First-principles data

substitutionally Ge-doped Σ5 (210)[001] symmetric tilt GB in fcc Cu, coverage of 1 Ge per 0.14 nm² of grain boundary, strained in tension perpendicular to the boundary at 0 K without Poisson contraction, 30-site bicrystal supercell with a smallest lateral dimension of 3.6 Å and boundaries separated by 12 Å by r2SCAN meta-GGA -> mean lateral stress (at the highest normal stress, tension positive) 8.2 GPa, shear stress on the boundary plane (at the highest normal stress) 0.0 GPa
the Σ5 (310)[001] symmetric tilt grain boundary in fcc Ag, pulled along its normal at 0 K with the lateral lattice held, 40-site bicrystal 4.1 Å across at its narrowest with boundaries 13 Å apart, 450 eV cutoff by r2SCAN meta-GGA -> mean lateral stress (at the highest normal stress, tension positive) 7.5 GPa, shear stress on the boundary plane (at the highest normal stress) 0.0 GPa
O inserted interstitially at a Σ3 symmetric tilt grain boundary in BCC W (boundary plane (111), tilt axis [1$\bar{1}$0]), coverage of 1 O per 0.17 nm² of grain boundary, strained in tension perpendicular to the boundary at 0 K without Poisson contraction, 30-site bicrystal supercell with a smallest lateral dimension of 4.5 Å and boundaries separated by 14 Å by r2SCAN meta-GGA -> mean lateral stress (at the highest normal stress, tension positive) 10.7 GPa, shear stress on the boundary plane (at the highest normal stress) 0.0 GPa
the Σ11 (113)[1-10] symmetric tilt grain boundary in fcc Ir, pulled along its normal at 0 K with the lateral lattice held, 22-site bicrystal 2.7 Å across at its narrowest with boundaries 13 Å apart, 450 eV cutoff by r2SCAN meta-GGA -> mean lateral stress (at the highest normal stress, tension positive) 15.1 GPa, shear stress on the boundary plane (at the highest normal stress) 0.1 GPa